{"compound": "BaSe2O5", "space_group": "C2/c, #15", "system": "point defect Cu(i)^0, cell size N_atoms = 32", "method": "r2SCAN+D3(BJ)", "remark": "doubtful", "largest spin moment on one atom [μB]": 0.176}
{"compound": "4Hb-TaS2", "space_group": "P63/mmc", "system": "Gd substituting for Ta (site 2 of 2), 6.25% Gd", "method": "HSEsol", "largest spin moment on one atom [μB]": 7.040}
{"compound": "(1 0 0)-oriented Rb2RuCl4Br2 surface", "space_group": "I4/mmm, #139", "system": "film thickness 3.6 Å", "method": "r²SCAN", "largest spin moment on one atom [μB]": 1.480}
{"compound": "Ga2Al4As5Sb", "space_group": "R3, #146", "system": "point defect Ge(Al) (next to 4 As), sublattice concentration 1/16", "method": "CAM-B3LYP", "largest spin moment on one atom [μB]": 0.096}
{"compound": "Ge3N4", "space_group": "P31c, #159", "system": "point defect Nb(Ge) (site 2 of 2), sublattice concentration 1/12", "method": "r²SCAN", "remark": "doubtful", "largest spin moment on one atom [μB]": 0.469}
{"compound": "(1 0 1)-oriented α″-Fe8N surface", "system": "film thickness 8.3 Å", "method": "HISS", "largest spin moment on one atom [μB]": 3.168}
{"compound": "SiO2", "space_group": "P6322, #182", "system": "point defect Re(Si), sublattice concentration 1/12", "method": "r²SCAN", "remark": "doubtful", "largest spin moment on one atom [μB]": 0.493}
{"compound": "La2ZnIrO6", "space_group": "P21/c", "system": "(010) surface, 5.7 Å film", "method": "GGA-PBEsol", "largest spin moment on one atom [μB]": 0.446}
{"compound": "HfTi2VSe8", "space_group": "P2/m, #10", "method": "HISS", "largest spin moment on one atom [μB]": 1.873}
{"compound": "H6AsNO4", "space_group": "I-42d, #122", "system": "point defect Sn(As), sublattice concentration 1/4", "method": "AM05", "remark": "doubtful: the cell's symmetry or starting geometry may have kept it from a lower structure", "largest spin moment on one atom [μB]": 0.231}
{"compound": "(1 0 0)-oriented KNaEuNbO5 surface", "space_group": "P4/nmm, #129", "system": "film thickness 11.3 Å", "method": "GAM", "largest spin moment on one atom [μB]": 6.281}
{"compound": "Ti2Cr2GaS8", "space_group": "Imm2, #44", "method": "M06-SX", "largest spin moment on one atom [μB]": 3.154}